Q: What does DD-r²SCAN give for a Hf vacancy defect (v$_{Hf}$) in o-hafnium(IV) oxide [Pca2$_1$, orthorhombic] (net spin 1 μB at charge -1 and 0 μB at charge -2) (remark: such values missed their lab check)?
A: The E$_{em}$^vert (e⁻ capture, initial q = -1) is 2.96 eV, the vertical absorption energy for exciting an electron from the defect at charge -2 to the conduction band is 6.14 eV, the E$_{em}$ for hole capture at q = -2 (vertical, if radiative) is 0.74 eV and the E$_{abs}$ for hole photoemission to the valence band from q = -1 (vertical) is 3.92 eV.

Q: What does HSE06 hybrid DFT give for a Mn atom occupying a Si lattice site (Mn$_{Si}$) in β-trisilicon tetranitride (net spin 4 μB at charge -1 and 5 μB at charge -2) (remark: such energies were too low in their lab check)?
A: The E$_{em}$^vert (e⁻ capture, initial q = -1) is 2.07 eV, the vertical absorption energy for exciting an electron from the defect at charge -2 to the conduction band is 3.69 eV, the E$_{em}$ for hole capture at q = -2 (vertical, if radiative) is 2.07 eV and the E$_{abs}$ for hole photoemission to the valence band from q = -1 (vertical) is 3.70 eV.

Q: What does DD-r²SCAN give for the H interstitial (H$_{i}$) in c-elemental silicon (net spin 1 μB at charge 0 and 0 μB at charge -1, in a metastable form at charge 0) (remark: one charge is never the lowest (negative U); such values missed their lab check)?
A: The E$_{em}$^vert (e⁻ capture, initial q = 0) is 0.49 eV, the vertical absorption energy for exciting an electron from the defect at charge -1 to the conduction band is 0.78 eV, the E$_{em}$ for hole capture at q = -1 (vertical, if radiative) is 0.37 eV and the E$_{abs}$ for hole photoemission to the valence band from q = 0 (vertical) is 0.66 eV.